[PBEsol] RbLaAsCl (R3m): density ρ = 4.239 g/cm³, mean NN distance = 3.085 Å, lattice parameter a = 4.432 Å, unit cell dimension c = 23.12 Å, average Rb-site bond length (6 nearest neighbors) = 3.420 Å
[PBE] Hg2InVAs4 (I-4): density ρ = 6.564 g/cm³, mean NN distance = 2.495 Å, lattice parameter a = 6.087 Å, unit cell dimension c = 11.83 Å, average Hg-site bond length (4 nearest neighbors) = 2.709 Å
[rev-vdW-DF2] Mo2SeTe3 (P-3m1), ordered P-3m1 structure with 5% unlike-atom pairs: density ρ = 7.442 g/cm³, mean NN distance = 2.677 Å, lattice parameter a = 3.486 Å, unit cell dimension c = 27.72 Å
[PBE] HgS (mercury(II) sulfide) (P63mc): density ρ = 7.181 g/cm³, mean NN distance = 2.594 Å, lattice parameter a = 4.238 Å, unit cell dimension c = 20.76 Å, average Hg-site bond length (4 nearest neighbors) = 2.595 Å; vs expt.: HgS (cinnabar, P3121): density = 8 g/cm³
[PBE] NiO (nickelous oxide) (P42/mnm): density ρ = 5.201 g/cm³, mean NN distance = 1.919 Å, lattice parameter a = 5.551 Å, unit cell dimension c = 3.096 Å, average Ni-site bond length (4 nearest neighbors) = 1.946 Å; vs expt.: NiO (Fm-3m): density = 6.72 g/cm³ (298 K)
[PBEsol] TiWC (P3m1): density ρ = 10.97 g/cm³, mean NN distance = 2.103 Å, lattice parameter a = 2.982 Å, unit cell dimension c = 4.791 Å, average Ti-site bond length (3 nearest neighbors) = 2.096 Å
[PBEsol] CuMnSeTe (Cm): density ρ = 7.205 g/cm³, mean NN distance = 2.584 Å, lattice parameter a = 6.431 Å, b lattice parameter = 3.741 Å, unit cell dimension c = 6.570 Å, angle β between the conventional lattice vectors a and c = 108.6 °
[PBE] Ni3Fe (Fm-3m): density ρ = 8.582 g/cm³, mean NN distance = 2.443 Å, lattice parameter a = 5.641 Å, shortest Ni–X distance (X any atom) = 2.443 Å